## SnGeSiO₆ (P312)
optB88-vdW results
remark: doubtful
direction-averaged hole mass m_h (harmonic mean): 3.218 m₀

## Ge₅HfN₈ (R-3m)
M11-L results
direction-averaged hole mass m_h (harmonic mean): 0.370 m₀

## Ca₃AsBrCl₂ (P4/mmm)
DFT (LDA) results
direction-averaged hole mass m_h (harmonic mean): 0.365 m₀

## Cd₂Pb₃S₃Se₂ (Imm2)
DFT (r2SCAN) results
direction-averaged hole mass m_h (harmonic mean): 1.721 m₀

## InGaAl₄N₆ (P3m1)
DFT (r2SCAN) results
direction-averaged hole mass m_h (harmonic mean): 0.803 m₀

## KNaZn₂Sb₂ (P-3m1)
DFT (PBEsol) results
direction-averaged hole mass m_h (harmonic mean): 0.105 m₀
Voigt–Reuss–Hill shear modulus: 19.48 GPa
Hill-averaged Young's modulus: 47.13 GPa
elastic modulus C11: 98.80 GPa
elastic modulus C12: 30.82 GPa

## KNbO₂ (R3m)
vdW-DF-cx results
direction-averaged hole mass m_h (harmonic mean): 0.553 m₀

## Li₂Ta₂SeS₃ (P3m1)
DFT (PBEsol) results
direction-averaged hole mass m_h (harmonic mean): 0.623 m₀
Voigt–Reuss–Hill shear modulus: 61.71 GPa
Hill-averaged Young's modulus: 149.8 GPa
elastic modulus C11: 205.0 GPa
elastic modulus C12: 49.53 GPa